{"compound": "AgIr4Y5", "space_group": "No. 123", "method": "r²SCAN", "ρ × λ (worst axis) [×10⁻¹⁶ Ω m²]": 26.2}
{"compound": "TiTl2Cl2F4", "space_group": "No. 12", "method": "r²SCAN", "average Bader charge of Tl [e]": 0.85, "average Bader charge of Ti [e]": 2.42, "average Bader charge of Cl [e]": -0.65, "average Bader charge of F [e]": -0.71}
{"compound": "Al2IrCr2B2", "space_group": "No. 65", "method": "r²SCAN", "Drude plasma frequency [eV]": 3.61, "Fermi velocity vF (rms) [×10⁵ m/s]": 4.37, "bulk resistivity × electron mean free path [×10⁻¹⁶ Ω m²]": 18.3, "minimum plasma energy ħω_p [eV]": 1.59, "maximum plasma frequency [eV]": 4.79, "ρ × λ (best axis) [×10⁻¹⁶ Ω m²]": 10.6}
{"compound": "IrRhSr", "space_group": "No. 74", "method": "r²SCAN", "interband contribution to ε2 at 0.5 eV": 66, "interband contribution to ε2 at 0.75 eV": 48, "interband contribution to ε2 at 1 eV": 49, "interband contribution to ε2 at 1.25 eV": 59, "interband contribution to ε2 at 1.5 eV": 47, "interband contribution to ε2 at 2 eV": 24}
{"compound": "Pb2LiRb3F9", "space_group": "No. 164", "method": "r²SCAN", "mean atomic volume [Å3/atom]": 17.8}
{"compound": "Cu2Sc2P3", "space_group": "No. 12", "method": "r²SCAN", "optical dielectric constant (real part, 633 nm)": 8.6, "optical dielectric constant (imaginary part, 633 nm)": 21}
{"compound": "PtPd8Fe2", "space_group": "No. 12", "method": "r²SCAN", "mean Bader atomic volume of iron [Å3]": 10.5, "mean Bader atomic volume of palladium [Å3]": 15.3, "mean Bader atomic volume of platinum [Å3]": 17.3}
{"compound": "Ag2CuPd6", "space_group": "No. 12", "method": "r²SCAN", "mean atomic volume [Å3/atom]": 15.1}
{"compound": "GaNi7Ca2P3", "space_group": "No. 119", "method": "r²SCAN", "mean atomic volume [Å3/atom]": 13.7}
{"compound": "V4C2As", "space_group": "Pnma", "method": "r²SCAN", "orbital-resolved DOS at EF for V 3d (eV⁻¹ per V atom)": 0.85, "orbital-resolved DOS at EF for C 2p (eV⁻¹ per C atom)": 0.064, "orbital-resolved DOS at EF for As 4s (eV⁻¹ per As atom)": 0.012, "orbital-resolved DOS at EF for As 4p (eV⁻¹ per As atom)": 0.093}
{"compound": "RhNi", "space_group": "No. 5", "method": "r²SCAN", "mean Bader atomic volume of nickel [Å3]": 10.6, "mean Bader atomic volume of rhodium [Å3]": 14.2}
{"compound": "Pt2AgF11", "space_group": "No. 140", "method": "r²SCAN", "electron occupation of the 4d subshell per silver atom": 9.7, "DOS-weighted average of E − EF over occupied Ag 4d states [eV]": -0.92, "electron occupation of the 5d subshell per platinum atom": 7.1, "DOS-weighted average of E − EF over occupied Pt 5d states [eV]": -4.27, "electron occupation of the 2p subshell per fluorine atom": 5.5, "DOS-weighted average of E − EF over occupied F 2p states [eV]": -3.42}
{"compound": "NaTl2IrF6", "space_group": "Fm-3m", "method": "r²SCAN", "E_form [eV atom⁻¹]": -2.08}
{"compound": "TcFe2Sr3O9", "space_group": "No. 12", "method": "r2SCAN+U", "E_form [eV atom⁻¹]": -2.41}
{"compound": "HgBiRbCl6", "space_group": "No. 163", "method": "r2SCAN+rVV10", "mean atomic volume [Å3/atom]": 32.5}
{"compound": "PdNa6F12", "space_group": "No. 2", "method": "r²SCAN", "conduction-band effective mass at 14° from [011] [m_e]": 37}
{"compound": "Co2Ag2GeO6", "space_group": "No. 12", "method": "r2SCAN+U shifted to the HSE06 gap", "refractive index n (λ → ∞)": 2.27, "high-frequency dielectric constant": 5.13, "refractive index at a wavelength of 589 nm": 2.36, "birefringence Δn at long wavelengths": 0.098, "refractive-index anisotropy at 589 nm": 0.104, "reciprocal dispersive power": 17}
{"compound": "Ta5TiC3", "space_group": "No. 12", "method": "r²SCAN", "Drude plasma frequency [eV]": 4.12, "Fermi velocity vF (rms) [×10⁵ m/s]": 4.66, "bulk resistivity × electron mean free path [×10⁻¹⁶ Ω m²]": 14.3, "minimum plasma energy ħω_p [eV]": 3.39, "maximum plasma frequency [eV]": 5.01, "ρ × λ (best axis) [×10⁻¹⁶ Ω m²]": 9.93}
{"compound": "Al15Mg2Sr2", "space_group": "No. 166", "method": "r²SCAN", "rigidity modulus [GPa]": 31.7, "Young's modulus [GPa]": 81.9, "lateral contraction ratio ν": 0.29, "crystal density [g cm⁻³]": 2.83, "B [GPa]": 65.1, "Ranganathan–Ostoja-Starzewski anisotropy index": 0.28}
{"compound": "In6AuLa", "space_group": "No. 123", "method": "r²SCAN", "electron occupation of the 5d subshell per lanthanum atom": 1.9, "DOS-weighted average of E − EF over occupied La 5d states [eV]": -2.19, "electron occupation of the 4f subshell per lanthanum atom": 0.2, "DOS-weighted average of E − EF over occupied La 4f states [eV]": -1.00, "electron occupation of the 5d subshell per gold atom": 9.6, "DOS-weighted average of E − EF over occupied Au 5d states [eV]": -5.36}
{"compound": "CaPtCd", "space_group": "Pnma", "method": "r²SCAN", "rigidity modulus [GPa]": 26.4, "Young's modulus [GPa]": 71.2, "lateral contraction ratio ν": 0.35, "crystal density [g cm⁻³]": 8.72, "B [GPa]": 76.5, "Ranganathan–Ostoja-Starzewski anisotropy index": 0.49}
{"compound": "CoBiTeO6", "space_group": "No. 163", "method": "r2SCAN+U", "electron occupation of the 6s subshell per bismuth atom": 1.8, "Bi 6s-band center vs. VBM (occupied states) [eV]": -8.17, "electron occupation of the 6p subshell per bismuth atom": 1.2, "Bi 6p-band center vs. VBM (occupied states) [eV]": -4.39, "electron occupation of the 3d subshell per cobalt atom": 7.1, "Co 3d-band center vs. VBM (occupied states) [eV]": -2.22}
{"compound": "Rh7La3P4", "space_group": "No. 12", "method": "r²SCAN", "E_form [eV atom⁻¹]": -1.06}
{"compound": "Ga4PdLa", "space_group": "No. 63", "method": "r²SCAN", "color coordinate L*": 85, "CIELAB a*": 0.00, "CIELAB b*": 3, "C*ab": 3}